Calculated properties

Sr2NbMoO6 [P21/c] was studied in r2SCAN, where its energy relative to competing phases equals 1 meV per atom. Within r2SCAN, ordered W₀.₅Mo₀.₅CrRh₃ [#38] is found to have an energy relative to competing phases of 25 meV per atom and a DOS(EF) of 0.69 per eV per atom. Within r2SCAN, BaP₂O₆ [#7] is found to have an energy relative to competing phases of 32 meV per atom. Within r2SCAN+rVV10, LiOsO₄ [#12] is found to have an energy relative to competing phases of 61 meV per atom. K3Ru4P5 [C2/m] was studied in r2SCAN+rVV10, where its energy relative to competing phases equals 33 meV per atom and its DOS(EF) equals 0.27 per eV per atom. ZnMoO₄ [#216] was studied in r2SCAN, where its energy relative to competing phases equals 44 meV per atom. Within PBE, Mn2Fe8Co7B2 [Cmmm] is found to have an energy relative to competing phases of 22 meV per atom and a DOS(EF) of 0.67 per eV per atom. CsKTe [Pbca] was studied in r2SCAN, where its energy relative to competing phases equals 26 meV per atom. NaGaBr₂Cl₂ [#42] was studied in r2SCAN+rVV10, where its energy relative to competing phases equals 24 meV per atom. Within r2SCAN, Ba3Cu2Cd4Ge6 [I4/mmm] is found to have an energy relative to competing phases of 10 meV per atom and a DOS(EF) of 0.23 per eV per atom. CoVO₃F [#11] was studied in r2SCAN+U, where its energy relative to competing phases equals 17 meV per atom. Within r2SCAN, Ni3Pd4H2 [I-4m2] is found to have an energy relative to competing phases of 57 meV per atom. Within r2SCAN, Hg3CdSb4 [Pc] is found to have an energy relative to competing phases of 23 meV per atom and a DOS(EF) of 0.02 per eV per atom. Within r2SCAN+rVV10, SnSi3S8 [P1] is found to have an energy relative to competing phases of 30 meV per atom. Sc2Be2C2S [R-3m] was studied in r2SCAN, where its energy relative to competing phases equals 33 meV per atom. Within PBE, CaGe₂F₆ [#84] is found to have an energy relative to competing phases of 15 meV per atom. Within PBE, Li2EuSiO4 [I-42m] is found to have an energy relative to competing phases of 5 meV per atom. Within r2SCAN, LuCuZn₃Te₅ [#156] is found to have an energy relative to competing phases of 21 meV per atom. KCuMn₃Se₄ [#67] was studied in r2SCAN, where its energy relative to competing phases equals 25 meV per atom. BeMnAl2O6 [Pmn21] was studied in r2SCAN+U, where its energy relative to competing phases equals 28 meV per atom. SrLaCoO₄ [#5] was studied in r2SCAN+U, where its energy relative to competing phases equals 7 meV per atom. Within rev-vdW-DF2, CaBi2Te2S2 [R-3m] is found to have an energy relative to competing phases of 30 meV per atom. Within r2SCAN, MnRuO₄ [#109] is found to have an energy relative to competing phases of 3 meV per atom. Na₃Gd₃Mg₂S₈ [#5] was studied in PBE, where its energy relative to competing phases equals 40 meV per atom. Within r2SCAN+rVV10, Cu₂SnBr₆ [#12] is found to have an energy relative to competing phases of 36 meV per atom. Sr₂ScNbO₆ [#14] was studied in r2SCAN, where its energy relative to competing phases equals -64 meV per atom. Within r2SCAN, Lu₂ZrO₄(SeO₄) [#82] is found to have an energy relative to competing phases of 19 meV per atom. Within r2SCAN+rVV10, Rb₂TeS₂ [#59] is found to have an energy relative to competing phases of 16 meV per atom.